Task: estimate the CCSD(T)//ωB97X-D3(BJ) result for the gas-phase ion-pair formation e⁻ + AlCl3(thf) → AlCl3⁻ + THF⁺ + e⁻ (thf: tetrahydrofuran) (remark: not checked against measurements).
Answer: thermochemical threshold energy at 0 K 9.70 eV

Q: What does ωB97X-D3(BJ) give for the gas-phase silyl-transfer TS leading from the reactants CuI and Si2Cl6 to the products Cu(SiCl3) and SiCl3I (singlet path)?
A: The magnitude of the imaginary frequency is 76 cm-1, the Cu-Si distance (additional bond between the two reactants) is 2.29 Å, the Cu-Si Mayer bond order (additional bond between the two reactants) is 0.64 and the total Hirshfeld charge on the first reactant's atoms is 0.18 e.

Task: estimate the RPBE//rev-vdW-DF2 result for the reaction Rh(acac)3* → Rh(CH3C(O)CHC(CH2)O)(acac)2* + H* on Rh(211) precovered with 5.6 CO per nm² (1.78 nm² cell, acac: acetylacetonate) (remark: the reactant is unbound in this method, so this means little).
Answer: activation barrier from the adsorbed reactant 0.49 eV

Q: What does RPBE//rev-vdW-DF2 give for HCO adsorbed on Ru(0001) precovered with 1.9 chd per nm² (1.59 nm² cell, chd: 1,3-cyclohexadiene) (remark: the same calculation in rev-vdW-DF2 missed its lab check on clean surfaces; an adsorbed state may be short-lived)?
A: The formation energy (against CH4(g), H2O(g) and H2(g)) is 1.90 eV.

Q: What does rev-vdW-DF2 give for the band of the symmetric Ir-O stretch of O bonded to three Ir (one mode per cell) at the reacting site after the step MoO2Cl2 → MoOCl2* + O* on pristine Ir(111) (1.0 nm² cell) (remark: the product may have lower forms)?
A: The mean length of the stretching bonds is 2.060 Å.

Task: estimate the HSE06 result for a Cl_O-Mg_Ga pair in beta-Ga2O3 (C2/m) (charge +1, spin 1/2, on the O site with 3 Ga at a mean 1.91 Å and the Ga site with 6 O at a mean 2.00 Å, about C1 symmetry, nucleus: O with 2 Ga at 1.92 to 2.09 Å and 1 Mg at 2.17 Å, with the most spin).
Answer: net p spin on the atom (in its PAW sphere) 0.696 electrons

Q: What does r2SCAN ΔSCF on r2SCAN+rVV10 geometries give for a Cl atom (in Cl5Si2; bonded to Si; accepting an H bond from O; one of 4 alike) of the adsorbed product of the step O-H* + Si2Cl6 → O-Si(SiCl3)Cl2* + HCl (SiCl3 = trichlorosilyl) on hydroxylated hexagonal La2O3(0001), with 10.0 OH per nm² (coverage 0.83 per nm²) (remark: its lab check passed, but had no case like this; one of several forms of this termination; the surface is metastable, as it has a lower form; the product may have lower forms; a little less sure, as it converged slowly)?
A: The core-level Cl 2p3/2 binding energy (from the vacuum level of the adsorbate-free surface, calibrated to one measured line) is 203.10 eV.

Q: What does ωB97M-V//r2SCAN+rVV10 give for the reaction Fe(CO)5 → Fe(CO)4* + CO (neutral ligand's displacement) on α-cristobalite SiO2(101) with 4.9 Q3 silanols (single Si-OH) per nm² (1.63 nm² cell) (remark: not checked against measurements)?
A: The adsorption energy before reaction (negative if bound) is -0.55 eV, the reaction energy (from the separated reactants to the separated products) is 0.72 eV, the reaction energy (from the separated reactants to the adsorbed products, before desorption) is 0.51 eV and the desorption energy of the gaseous product is 0.21 eV.

Task: estimate the r2SCAN result for Sb-substituted InGaZnO4 (R3m, 11.1% of the Zn sublattice, 1.4×10²¹ cm⁻³) (crystal with Ga and Zn in separate layers, periodic array of neutral dopants, at the undoped r2SCAN lattice, site symmetry m, no spin-orbit coupling) (remark: not checked against measurements; another form is close in energy, and other methods may prefer it).
Answer: calculated mean energy of the Sb s level in the gap (above the valence band edge) 1.38 eV, calculated bottom of the Sb s level in the gap (above the valence band edge) 1.20 eV, calculated top of the Sb s level in the gap (above the valence band edge) 1.44 eV, filling of the Sb s level in the gap 100 % and share on Sb of the Sb s level in the gap 29 %

Q: What does r2SCAN+rVV10 give for HfS2 (P-3m1) (1T polytype, in shear on (0001) along [1-100], other stresses relaxed) (remark: the indices depend on the axes' setting, which may be turned 180° about c from the usual one)?
A: The distance between the Hf-S neighbours that the load stretches most (at 8.7% shear strain) is 2.541 Å, the distance between the Hf-S neighbours that the load stretches most (at 10.5% shear strain) is 2.540 Å and the distance between the Hf-S neighbours that the load stretches most (at 14% shear strain) is 2.540 Å.

Task: estimate the HSE06 result for H interstitial near the interfaces of Hf0.5Zr0.5O2 on SiO2 on Si(001) (3.1 Å into the amorphous Hf0.5Zr0.5O2 from interface 2, the first interface of SiO2 with Hf0.5Zr0.5O2, bonded to 1 O at charge +1, bonded to 2 Hf + 1 Zr at charge -1, Fermi level at the VBM of Si, against H2 molecules) (remark: one site in one model; the H stays a proton, with its electrons on the stack's own atoms; not checked against measurements).
Answer: formation energy (charge 0) 0.74 eV

Q: What does binary-encounter-Bethe (BEB) theory on G0W0 levels//ωB97X-D3(BJ) give for gaseous furan (remark: not checked against measurements)?
A: The electron-impact ionization rate coefficient (Maxwellian electrons, kT = 2 eV) is 3.3e-16 m³/s, the electron-impact ionization rate coefficient (Maxwellian electrons, kT = 3 eV) is 2.3e-15 m³/s, the electron-impact ionization rate coefficient (Maxwellian electrons, kT = 5 eV) is 1.4e-14 m³/s and the electron-impact ionization rate coefficient (Maxwellian electrons, kT = 10 eV) is 7.1e-14 m³/s.